With DFT (r2SCAN), we obtain for Cd-doped Si (Fd-3m, 3.9×10²⁰ cm⁻³, 0.781 at.% substitutional Cd) (periodically repeated neutral dopants, lattice constants fixed at the undoped r2SCAN values) (remark: not checked against measurements) a calculated change in the band gap from the dopants' lattice strain alone of 0.006 eV.